Computed values

When an In atom (bonded to 6 O at 2.15 to 2.39 Å) in amorphous In-Zn oxide (In:Zn = 1:1) (defect-free, quenched sample 1) is calculated with HSE06 on r²SCAN geometries (remark: such values missed their lab check, which had only other elements; a learned potential made the glass), the quadrupole coupling C_Q of ¹¹⁵In is 154 MHz.
When an O atom (of a hydroxyl; neighbours Zn at 1.92 Å (which has 4 O), Zn at 1.99 Å (5 O); H at 0.964 Å; 0.96 Å from the defect) at interstitial H (charge +1; as a hydroxyl; nearest metals Zn at 2.4 Å, Zn at 2.5 Å, Zn at 2.7 Å, Ga at 3.1 Å and Ga at 3.1 Å) in amorphous oxide with a metal composition of In:Ga:Zn = 1:2:1 (1 eV broadening, energy scale calibrated to ZnO's measured peak) is calculated with r²SCAN with a full core hole (remark: not checked against measurements; a learned potential made the glass), the peak cross-section of the O K-edge absorption (1st of 2 peaks) is 1.23 Mb and the peak cross-section of the O K-edge absorption (2nd of 2 peaks) is 0.71 Mb.
We ran DFT-r2SCAN on the (111) ESF in carbon in Fd-3m (repeated every 51 Å) (remark: not checked against measurements; a shift away from the gap comes only from the repetition) and found that its computed band gap narrowing is 0.002 eV, its valence band edge relative to the perfect crystal's is 0.036 eV and its conduction band edge relative to the perfect crystal's is 0.034 eV.
We ran r²SCAN+rVV10 on polar orthorhombic (Pca21) HfO2 with Y on 6.25% of the cation sites and compensating vacancies on 1.56% of the O sites ((111) film at +1% biaxial strain, one quasi-random Hf30Y2O63 cell, single domain, axis 1 the long one and 3 along the polarization as counted from fluorite) (remark: not checked against measurements) and found that its elastic constant C11 is 355 GPa, its elastic constant C22 is 390 GPa, its elastic constant C33 is 387 GPa, its elastic constant C23 is 123 GPa, its elastic constant C13 is 103 GPa and its elastic constant C12 is 135 GPa.
We ran DFT-r2SCAN on polar orthorhombic (Pca21) Hf0.5Zr0.5O2 with La on 6.25% of the cation sites and compensating vacancies on 1.56% of the O sites (clamped to the polar phase's (111) plane at +3% biaxial strain, in its own lowest orientation, one quasi-random Hf15Zr15La2O63 cell) (remark: not checked against measurements) and found that its shortest edge of the pseudocubic cell is 5.162 Å, its middle edge of the pseudocubic cell is 5.171 Å and its longest edge of the pseudocubic cell is 5.350 Å.
When the undissociated screw dislocation in gallium(III) arsenide in F-43m (Burgers vector 1/2⟨110⟩, line along ⟨110⟩, core structure: shuffle set, in the middle of a six-membered ring, dipole array with cores 20 Å apart) is calculated with DFT-r2SCAN (remark: the same calculation in HSE06 missed its lab check), the highest filled level above the bulk valence band (with a bulk gap of 0.96 eV) is 0.16 eV and the lowest empty level above the bulk valence band (with a bulk gap of 0.96 eV) is 0.69 eV.
We ran r²SCAN+rVV10 on planar-constrained hexagonal h-AlN with 33.3% of the cations replaced by In (clamped to the wurtzite phase's (0001) plane at +2% biaxial strain, one quasi-random Al32In16N48 cell) and found that its effective coordination number of Al is 3.5, its mean bond length of Al is 1.870 Å, its effective coordination number of In is 3.9, its mean bond length of In is 2.094 Å, its effective coordination number of N is 3.3 and its mean bond length of N is 1.913 Å.
When the asymmetric 52.2° grain boundary (5 -11 3)/(-5 -9 7) (Σ31) in fluorite NiSi2 is calculated with RPBE (remark: not checked against measurements), the grain boundary energy is 0.81 J/m².